Simulation summary

When tetragonal Ni₂GaGe₃ in P4̄m2, no. 115 is calculated with r2SCAN, the magnetization M is 0.00 μB/atom.